Simulation summary

When Na solute in diniobium nitride in P$\bar{3}$1m, trigonal (chemical potentials bounded by the elemental phases or spontaneous vacancy formation, competing compounds not considered) is calculated with RPBE on r2SCAN geometries (remark: the same calculation in r2SCAN missed its lab check), the equilibrium activation energy for diffusion by the Nb vacancy mechanism, relative to its most stable site (Nb-rich limit) is 5.77 eV and the N-rich equilibrium activation enthalpy of diffusion via V_Nb, with its most stable site as the zero of energy is 4.55 eV. When dissolved In in NbN in P-6m2 (rich limits set by the pure elements or spontaneous vacancies, ignoring other compounds) is calculated with PBEsol on r2SCAN geometries (remark: the same calculation in r2SCAN missed its lab check), the equilibrium activation energy for diffusion by the Nb vacancy mechanism, relative to its most stable site (Nb-rich limit) is 6.36 eV, the Nb-rich equilibrium activation enthalpy of diffusion via V_N, with its most stable site as the zero of energy is 8.93 eV, the N-rich equilibrium activation enthalpy of diffusion via V_Nb, with its most stable site as the zero of energy is 3.70 eV and the equilibrium activation energy for diffusion by the N vacancy mechanism, relative to its most stable site (N-rich limit) is 16.92 eV.